Calculated properties

HSE06 with spin-orbit coupling run on lithium copper antimonide Li2CuSb (space group F-43m) finished: excess of the least direct gap over the band gap with spin-orbit coupling in HSE06 = 1.00 eV
HSE06 with spin-orbit coupling run on Cs2GeI2Br4 (space group I4/mmm) finished: excess of the least direct gap over the band gap with spin-orbit coupling in HSE06 = 0.00 eV